We ran r²SCAN on tetragonal La<sub>4</sub>In (I4/m) and found that its reflectance at a wavelength of 450 nm is 68 %, its reflectance at a wavelength of 550 nm is 70 %, its reflectance at a wavelength of 633 nm is 68 % and its reflectance at a wavelength of 650 nm is 68 %. When rhombohedral Mg<sub>4</sub>RhAg<sub>2</sub> (R-3m) is calculated with r²SCAN, the reflectance at a wavelength of 450 nm is 64 %, the reflectance at a wavelength of 550 nm is 67 %, the reflectance at a wavelength of 633 nm is 68 % and the reflectance at a wavelength of 650 nm is 67 %.